- Ir₂RuWO₈ (Cmm2), neutral vacant O site (site 2 of 4), 24-atom supercell, elemental reference states: r2SCAN meta-GGA defect formation energy 3.6 eV